Calculated properties

compound	symmetry	system	expt.	method	result
monoclinic Fe2Ga2GeN5	C2, No. 5	transition: Néel	-	r2SCAN linear response	Weiss temperature from linear-response exchange parameters -917 K; magnon band width W_mag (linear-response method) 125 meV; spin-wave speed c from linear-response exchange parameters 45.0 km s⁻¹
MnIr2	Pnma	transition: Néel	-	PBE linear response	Weiss temperature from linear-response exchange parameters -525 K
monoclinic LiBaFeSe3	C2/m, No. 12	transition: Néel	-	r2SCAN linear response	Weiss temperature from linear-response exchange parameters -960 K
hexagonal MnCoSi	P-62m, No. 189	transition: Curie	-	r2SCAN linear response	Weiss temperature from linear-response exchange parameters 1216 K; magnon band width W_mag (linear-response method) 822 meV
monoclinic manganese trifluoride	C2/c, No. 15	transition: Curie	Curie-Weiss temperature = 8 K (Curie-Weiss fit above about 50 K, magnetic susceptibility)	PBE+U linear response	Weiss temperature from linear-response exchange parameters 222 K; magnon band width W_mag (linear-response method) 57 meV; spin wave stiffness coefficient calculated by the linear-response method 63 meV Å²